Relaxed structures from a DFT study of Mg on Si's site at the Si core of the 90° Shockley partial in SiC (F-43m)

They can include metastable forms and reference structures, such as a clean host or a free molecule. Learned potentials proposed many of the starting structures, and made any amorphous part.

The defect in the dipole's cell (C288MgSi287), relaxed in r2SCAN:
576
Lattice="15.0888 -15.1411 0.0158 16.9147 15.1411 -0.0209 0 0 12.3218" pbc="T T T"
C 8.45 -7.876 0.016
Si 15.61 -7.253 0.005
C 15.653 -5.364 0.005
C 20.93 -5.38 0.005
Si 22.702 -4.786 0.022
Si 6.625 -4.677 0.011
Si 17.437 -4.732 0.002
C 22.756 -2.9 0.023
C 27.843 -2.919 0.006
C 6.293 -2.81 0.012
C 12.223 -2.831 0
C 17.548 -2.843 0
Si 2.86 -2.19 0.009
Si 14.043 -2.207 0.002
C 2.61 -0.299 0.024
C 14.293 -0.318 0.003
Si 0.8 0.326 -0.002
Si 5.984 0.422 0.021
C 16.276 2.211 -0.003
C 27.266 2.158 0.004
Si 18.079 2.845 -0.006
Si 29.041 2.829 -0.008
Si 12.814 2.886 -0.001
C 18.154 4.736 0
C 23.55 4.688 0.028
C 12.86 4.754 0.004
Si 25.354 5.337 0.004
Si 14.625 5.373 0.002
Si 19.952 5.359 0.004
C 9.339 7.238 -0.003
C 14.634 7.251 0.005
C 19.969 7.261 0.001
Si 11.103 7.848 0.019
Si 16.399 7.887 -0.001
Si 21.763 7.895 0.006
C 11.081 9.712 0.046
C 16.361 9.774 -0.005
C 21.731 9.805 -0.004
Si 12.826 10.353 0.005
Si 18.125 10.411 -0.008
C 18.019 12.302 -0.016
Si 14.466 12.907 -0.019
Si 10.904 0.466 0.118
Si 23.544 2.761 0.064
Si 24.524 -2.324 0.169
C 25.056 -0.5 0.605
Si 8.752 0.483 1.17
C 26.589 -0.494 1.315
C 13.049 -12.937 1.545
Si 14.808 -12.294 1.549
C 14.737 -10.406 1.547
C 20.022 -10.352 1.535
Si 16.503 -9.767 1.547
C 11.138 -7.894 1.548
C 16.494 -7.883 1.545
C 21.776 -7.88 1.538
Si 12.935 -7.256 1.548
Si 23.546 -7.294 1.55
Si 18.262 -7.246 1.544
C 12.98 -5.358 1.55
C 18.297 -5.366 1.543
C 7.571 -5.28 1.548
Si 20.071 -4.751 1.545
Si 9.422 -4.666 1.534
Si 14.781 -4.731 1.547
C 20.155 -2.867 1.539
C 14.896 -2.838 1.549
Si 16.705 -2.205 1.539
C 22.173 -0.38 1.488
C 16.939 -0.317 1.525
Si 18.762 0.313 1.497
Si 30.168 0.312 1.509
C 3.244 2.239 1.535
C 13.642 2.215 1.54
C 18.96 2.202 1.527
C 8.438 2.313 1.472
Si 15.422 2.848 1.539
Si 20.795 2.809 1.532
Si 4.961 2.927 1.521
Si 10.192 2.935 1.527
C 15.493 4.735 1.541
C 20.848 4.715 1.542
C 26.245 4.668 1.538
C 10.215 4.786 1.537
Si 6.692 5.405 1.509
Si 11.985 5.374 1.544
Si 17.274 5.369 1.54
C 17.29 7.26 1.54
C 22.673 7.261 1.548
Si 13.746 7.87 1.546
Si 19.071 7.894 1.54
C 13.712 9.747 1.548
C 19.038 9.79 1.535
Si 15.46 10.394 1.536
Si 20.818 10.441 1.538
C 15.365 12.28 1.523
Si 17.101 12.931 1.524
C 16.883 14.822 1.516
Si 11.134 -9.805 1.551
Si 7.556 -7.218 1.557
C 23.544 -5.446 1.558
Si 25.292 -4.839 1.624
C 3.785 -2.804 1.57
C 9.575 -2.823 1.605
Si 21.928 -2.271 1.552
Si 26.964 -2.33 1.554
Si 11.359 -2.197 1.553
Si 5.566 -2.12 1.584
C 11.737 -0.312 1.588
C 5.293 -0.235 1.615
Si 13.491 0.323 1.556
Si 3.453 0.356 1.568
Si 26.268 2.73 1.551
Si 22.657 5.336 1.566
C 11.987 7.238 1.556
C 25.264 -2.996 1.713
C 24.383 2.11 1.655
Si 23.921 0.235 1.868
C 9.092 -0.282 2.905
Si 8.655 -2.131 3.021
C 29.274 -0.337 3.009
Si 21.342 0.271 3.018
Si 27.398 0.265 2.962
Si 7.572 2.951 3.017
C 7.575 4.803 3.043
C 15.707 -12.925 3.089
Si 17.453 -12.279 3.093
C 12.052 -10.426 3.088
C 17.391 -10.398 3.087
Si 13.834 -9.783 3.087
Si 19.144 -9.751 3.083
C 8.447 -7.883 3.096
C 13.829 -7.891 3.086
C 19.132 -7.882 3.084
Si 15.611 -7.256 3.085
Si 20.896 -7.271 3.08
Si 10.251 -7.245 3.094
C 15.655 -5.367 3.085
C 20.907 -5.415 3.084
C 10.284 -5.343 3.095
Si 22.672 -4.845 3.091
Si 12.1 -4.714 3.095
Si 17.438 -4.733 3.083
Si 6.661 -4.626 3.087
C 22.679 -3.019 3.088
C 27.846 -2.905 3.101
C 12.219 -2.814 3.117
C 17.545 -2.846 3.08
C 6.649 -2.66 3.081
Si 2.846 -2.194 3.098
Si 14.046 -2.201 3.099
Si 19.332 -2.222 3.076
C 2.606 -0.303 3.091
C 14.295 -0.312 3.109
C 19.548 -0.333 3.055
Si 0.81 0.326 3.072
Si 10.861 0.342 3.09
Si 16.104 0.323 3.083
C 11.011 2.233 3.061
C 16.283 2.212 3.077
C 21.658 2.16 3.095
C 27.241 2.163 3.063
C 5.813 2.361 3.066
Si 18.086 2.842 3.072
Si 29.03 2.818 3.059
Si 12.786 2.851 3.076
C 12.844 4.732 3.083
C 18.158 4.737 3.077
C 23.546 4.685 3.128
Si 25.354 5.332 3.085
Si 9.34 5.396 3.072
Si 14.617 5.361 3.081
Si 19.957 5.362 3.081
C 9.338 7.25 3.081
C 14.627 7.242 3.084
C 19.978 7.268 3.079
Si 11.107 7.844 3.101
Si 16.395 7.882 3.08
Si 21.775 7.912 3.083
C 11.09 9.697 3.128
C 16.357 9.769 3.076
C 21.765 9.837 3.074
Si 12.826 10.356 3.094
Si 18.12 10.407 3.074
C 18.01 12.297 3.069
Si 14.461 12.915 3.055
Si 5.994 0.513 3.204
Si 23.532 2.761 3.184
Si 24.359 -2.348 3.266
C 23.846 -0.513 3.73
Si 8.103 0.507 4.25
C 22.307 -0.501 4.403
C 26.731 -0.381 4.546
C 8.431 2.317 4.55
C 13.034 -12.941 4.621
Si 14.802 -12.3 4.627
C 14.734 -10.412 4.628
C 20.026 -10.359 4.63
Si 11.153 -9.788 4.632
Si 16.501 -9.771 4.627
C 11.151 -7.889 4.63
C 16.492 -7.887 4.625
C 21.778 -7.879 4.621
Si 12.943 -7.255 4.627
Si 18.26 -7.251 4.623
Si 23.547 -7.284 4.637
Si 7.549 -7.227 4.635
C 12.989 -5.362 4.628
C 18.294 -5.373 4.623
C 23.546 -5.43 4.644
C 7.556 -5.296 4.631
Si 20.065 -4.765 4.622
Si 9.381 -4.67 4.625
Si 14.788 -4.733 4.626
C 20.143 -2.891 4.619
C 3.805 -2.825 4.623
C 14.909 -2.843 4.63
C 9.415 -2.736 4.643
Si 21.911 -2.327 4.61
Si 26.958 -2.273 4.631
Si 16.711 -2.205 4.623
Si 5.582 -2.146 4.623
C 16.939 -0.318 4.62
Si 3.411 0.341 4.642
Si 13.437 0.336 4.645
Si 18.743 0.317 4.602
Si 30.145 0.308 4.569
C 3.248 2.234 4.62
C 13.633 2.219 4.62
C 18.948 2.207 4.616
Si 15.421 2.846 4.616
Si 20.775 2.823 4.62
Si 26.337 2.808 4.636
Si 4.971 2.917 4.619
Si 10.19 2.898 4.596
C 15.491 4.734 4.62
C 20.84 4.723 4.626
C 26.28 4.711 4.621
C 10.212 4.764 4.609
Si 22.648 5.346 4.648
Si 6.695 5.403 4.594
Si 11.981 5.367 4.625
Si 17.274 5.366 4.618
C 11.986 7.232 4.637
C 17.289 7.257 4.619
C 22.667 7.264 4.629
Si 13.746 7.865 4.626
Si 19.071 7.889 4.619
C 13.714 9.739 4.627
C 19.037 9.783 4.612
Si 15.459 10.395 4.615
Si 20.817 10.426 4.612
C 15.362 12.285 4.603
Si 17.1 12.931 4.603
C 16.879 14.824 4.583
Si 25.301 -4.828 4.683
C 25.278 -2.976 4.739
Si 11.313 -2.166 4.653
C 5.161 -0.279 4.676
C 11.576 -0.275 4.692
C 24.555 2.143 4.74
Si 24.987 0.26 4.953
C 7.818 -0.285 5.97
Si 21.515 0.262 6.047
Si 8.333 -2.146 6.099
C 19.637 -0.336 6.101
C 29.355 -0.341 6.125
Si 27.563 0.263 6.08
C 21.69 2.161 6.137
C 5.867 2.26 6.142
Si 7.583 2.935 6.101
C 7.576 4.789 6.128
Si 9.342 5.385 6.147
C 18.027 12.3 6.144
Si 14.464 12.906 6.142
C 15.705 -12.926 6.168
Si 17.451 -12.28 6.169
C 12.057 -10.424 6.17
C 17.392 -10.395 6.167
Si 13.837 -9.782 6.169
Si 19.144 -9.738 6.161
C 8.447 -7.878 6.177
C 13.832 -7.89 6.167
C 19.138 -7.866 6.163
Si 15.613 -7.255 6.166
Si 20.907 -7.252 6.161
Si 10.25 -7.246 6.165
C 15.658 -5.367 6.165
C 20.931 -5.38 6.166
C 10.284 -5.335 6.153
Si 22.703 -4.786 6.182
Si 6.608 -4.693 6.171
Si 12.103 -4.723 6.163
Si 17.441 -4.732 6.163
C 22.756 -2.9 6.184
C 27.841 -2.919 6.167
C 6.527 -2.8 6.166
C 12.212 -2.829 6.163
C 17.555 -2.844 6.161
Si 2.873 -2.195 6.17
Si 14.048 -2.204 6.164
Si 19.347 -2.219 6.152
C 2.609 -0.306 6.186
C 14.291 -0.316 6.165
Si 0.802 0.323 6.16
Si 16.093 0.323 6.152
Si 6.041 0.367 6.171
C 16.276 2.211 6.158
C 27.265 2.157 6.165
C 11.064 2.339 6.153
Si 18.079 2.844 6.155
Si 23.543 2.76 6.225
Si 29.041 2.826 6.153
Si 12.821 2.894 6.159
C 18.153 4.735 6.161
C 23.549 4.686 6.189
C 12.864 4.76 6.165
Si 25.353 5.335 6.165
Si 14.628 5.376 6.163
Si 19.95 5.358 6.165
C 9.339 7.239 6.157
C 14.635 7.253 6.166
C 19.967 7.257 6.162
Si 11.103 7.849 6.179
Si 16.4 7.888 6.16
Si 21.759 7.892 6.167
C 11.081 9.712 6.207
C 16.362 9.775 6.156
C 21.733 9.795 6.157
Si 12.826 10.353 6.165
Si 18.127 10.41 6.153
Si 24.524 -2.324 6.33
Si 10.916 0.493 6.29
C 25.056 -0.5 6.766
Si 8.799 0.504 7.335
C 26.588 -0.495 7.476
C 9.416 -2.73 7.595
C 22.173 -0.38 7.649
C 8.443 2.317 7.626
C 13.049 -12.938 7.706
Si 14.808 -12.295 7.708
C 14.738 -10.408 7.708
C 20.027 -10.363 7.69
Si 11.135 -9.81 7.709
Si 16.503 -9.768 7.706
C 11.141 -7.902 7.702
C 16.495 -7.884 7.705
C 21.776 -7.882 7.699
Si 12.937 -7.261 7.705
Si 23.547 -7.294 7.711
Si 7.55 -7.225 7.721
Si 18.263 -7.247 7.704
C 12.985 -5.362 7.702
C 18.299 -5.367 7.704
C 23.544 -5.447 7.719
C 7.556 -5.292 7.71
Si 20.072 -4.751 7.706
Si 9.382 -4.666 7.671
Si 14.785 -4.733 7.704
C 20.157 -2.867 7.7
C 3.822 -2.808 7.715
C 14.906 -2.84 7.701
Si 21.929 -2.271 7.714
Si 26.963 -2.33 7.715
Si 11.351 -2.165 7.688
Si 16.711 -2.205 7.696
Si 5.615 -2.148 7.731
C 16.941 -0.317 7.685
Si 3.463 0.349 7.715
Si 13.496 0.328 7.72
Si 18.764 0.313 7.658
Si 30.167 0.311 7.669
C 3.255 2.234 7.691
C 13.643 2.218 7.701
C 18.96 2.202 7.688
Si 26.267 2.729 7.712
Si 15.424 2.849 7.701
Si 20.795 2.808 7.694
Si 4.975 2.912 7.67
Si 10.197 2.943 7.687
C 15.494 4.736 7.702
C 20.847 4.713 7.703
C 26.244 4.667 7.699
C 10.216 4.791 7.699
Si 22.655 5.334 7.728
Si 6.694 5.404 7.668
Si 11.987 5.378 7.705
Si 17.274 5.369 7.701
C 11.987 7.24 7.717
C 17.29 7.26 7.701
C 22.67 7.258 7.71
Si 13.747 7.871 7.707
Si 19.072 7.894 7.701
C 13.712 9.747 7.708
C 19.04 9.79 7.696
Si 15.46 10.394 7.696
Si 20.823 10.434 7.696
C 15.364 12.28 7.682
Si 17.101 12.93 7.68
C 16.88 14.821 7.675
Si 25.292 -4.84 7.785
C 5.323 -0.257 7.761
C 11.739 -0.301 7.751
C 24.383 2.109 7.817
C 25.263 -2.997 7.875
Si 23.921 0.235 8.029
C 9.071 -0.274 9.08
Si 27.398 0.265 9.123
C 15.708 -12.925 9.246
Si 17.454 -12.278 9.247
C 12.052 -10.426 9.248
C 17.392 -10.397 9.245
Si 13.834 -9.783 9.247
Si 19.144 -9.752 9.238
C 13.829 -7.891 9.245
C 19.132 -7.883 9.242
Si 15.611 -7.256 9.245
Si 20.896 -7.272 9.241
Si 10.251 -7.243 9.236
C 15.655 -5.367 9.244
C 20.907 -5.415 9.246
C 10.283 -5.34 9.212
Si 12.1 -4.714 9.238
Si 17.438 -4.733 9.243
C 22.679 -3.019 9.25
C 12.223 -2.814 9.233
C 17.545 -2.846 9.24
Si 2.849 -2.194 9.239
Si 14.049 -2.201 9.24
Si 19.332 -2.222 9.238
Si 8.648 -2.129 9.198
C 2.61 -0.302 9.239
C 19.549 -0.333 9.216
C 29.274 -0.337 9.17
Si 0.81 0.327 9.226
Si 16.107 0.323 9.243
Si 21.342 0.271 9.179
C 11.01 2.236 9.223
C 16.284 2.212 9.238
C 27.241 2.163 9.224
C 5.816 2.357 9.225
Si 18.086 2.843 9.233
Si 29.03 2.818 9.22
Si 12.787 2.852 9.238
Si 7.576 2.95 9.174
C 12.844 4.733 9.244
C 18.159 4.737 9.238
C 7.576 4.802 9.204
Si 25.354 5.332 9.247
Si 9.341 5.397 9.235
Si 14.617 5.362 9.242
Si 19.957 5.362 9.243
C 9.338 7.25 9.243
C 14.628 7.243 9.245
C 19.978 7.269 9.24
Si 16.395 7.882 9.241
Si 21.775 7.913 9.246
C 16.357 9.77 9.236
C 21.765 9.837 9.237
Si 18.121 10.408 9.232
C 18.012 12.298 9.219
Si 14.461 12.916 9.215
C 8.448 -7.882 9.257
Si 22.672 -4.845 9.252
Si 6.66 -4.627 9.26
C 27.846 -2.905 9.262
C 6.648 -2.662 9.263
C 14.3 -0.312 9.266
Si 10.86 0.347 9.261
Si 5.973 0.513 9.342
C 21.658 2.16 9.256
Si 23.532 2.761 9.346
C 23.546 4.685 9.289
Si 11.107 7.845 9.262
C 11.09 9.697 9.289
Si 12.826 10.356 9.254
Si 24.359 -2.348 9.427
C 23.846 -0.513 9.891
Si 8.091 0.51 10.445
C 9.563 -2.814 10.634
C 22.306 -0.501 10.564
C 26.732 -0.381 10.708
Si 30.146 0.309 10.729
C 8.427 2.323 10.709
C 16.882 14.825 10.741
C 13.034 -12.94 10.781
Si 14.802 -12.299 10.786
C 14.734 -10.41 10.788
C 20.022 -10.351 10.785
Si 11.152 -9.783 10.789
Si 16.5 -9.77 10.786
C 11.148 -7.881 10.782
C 16.491 -7.886 10.786
C 21.778 -7.879 10.782
Si 12.941 -7.251 10.784
Si 18.259 -7.251 10.782
Si 23.547 -7.284 10.799
Si 7.555 -7.219 10.799
C 12.986 -5.358 10.78
C 18.292 -5.373 10.784
C 23.546 -5.43 10.805
C 7.57 -5.282 10.793
Si 20.064 -4.765 10.783
Si 25.301 -4.828 10.844
Si 9.416 -4.66 10.763
Si 14.784 -4.731 10.783
C 20.141 -2.891 10.781
C 3.773 -2.818 10.769
C 14.902 -2.842 10.783
Si 21.91 -2.327 10.772
Si 26.959 -2.273 10.792
Si 11.327 -2.194 10.783
Si 16.707 -2.205 10.781
Si 5.544 -2.124 10.776
C 5.151 -0.259 10.823
C 11.583 -0.288 10.845
C 16.94 -0.318 10.781
Si 13.439 0.331 10.804
Si 18.743 0.317 10.763
Si 3.396 0.355 10.792
C 3.24 2.241 10.776
C 13.632 2.216 10.781
C 18.948 2.207 10.777
Si 15.42 2.845 10.778
Si 20.776 2.824 10.781
Si 26.338 2.809 10.797
Si 4.961 2.93 10.779
Si 10.188 2.898 10.759
C 15.491 4.733 10.781
C 20.841 4.725 10.787
C 26.28 4.712 10.782
C 10.212 4.763 10.771
Si 22.65 5.348 10.809
Si 6.695 5.403 10.756
Si 11.981 5.366 10.787
Si 17.274 5.366 10.779
C 11.985 7.232 10.799
C 17.289 7.257 10.78
C 22.67 7.268 10.791
Si 13.746 7.864 10.787
Si 19.071 7.89 10.78
C 13.714 9.739 10.788
C 19.035 9.785 10.774
Si 15.46 10.395 10.775
Si 20.814 10.433 10.771
C 15.364 12.285 10.761
Si 17.102 12.932 10.759
C 25.278 -2.976 10.9
C 24.556 2.144 10.901
Si 24.987 0.261 11.114
C 7.694 -0.17 12.141
Si 21.515 0.262 12.208
Si 27.564 0.264 12.241
C 15.702 -12.924 12.329
Si 17.447 -12.276 12.332
C 12.055 -10.418 12.331
C 17.391 -10.392 12.328
Si 13.836 -9.778 12.33
Si 19.142 -9.734 12.323
C 13.828 -7.885 12.328
C 19.137 -7.864 12.323
Si 20.907 -7.252 12.323
Si 10.253 -7.24 12.325
C 10.294 -5.34 12.312
Si 12.105 -4.72 12.323
Mg 8.425 -2.167 12.269
Si 19.342 -2.219 12.313
C 19.636 -0.336 12.262
C 29.357 -0.34 12.285
Si 16.092 0.322 12.313
C 21.69 2.161 12.298
C 5.834 2.3 12.309
C 11.055 2.32 12.314
Si 7.571 2.93 12.269
C 7.573 4.788 12.291
Si 9.34 5.383 12.31
